| formula | symmetry | method | formation energy from the elements [eV/atom] |
|---|---|---|---|
| Sr$_{3}$VO$_{5}$ | Imma | r2SCAN+U | -2.9 |
| TaCo6Ga | Fm-3m | DFT (r2SCAN) | 0.0 |